DFT-HSE06 gives CuGe2ICl2 (P-3m1, No. 164) a calculated smallest valence-to-conduction band separation at the same k-point of 0.05 eV.
r2SCAN, averaged at 300 K gives Li4FeSb2 (P4222, No. 93) a ⟨mh*⟩ of 0.42 mₑ.
DFT-r2SCAN gives Zn8Ti3SnO16 (Pm) a D_calc of 5.62 g/cm³, a decomposition energy (negative if stable) of 36 meV per atom and a cohesive energy of the solid of 4.84 eV per atom.
DFT-r2SCAN gives Mo3O9·H2O (P1, No. 1) an electronic dielectric constant of 4.99, a lowest optical phonon frequency at Γ of 51 cm^-1, a maximum zone-center phonon frequency with LO-TO splitting of 3762 cm^-1, a largest principal value of Z*(Mo) of 10.61 e and a maximum refractive index n over all polarization directions of 2.37.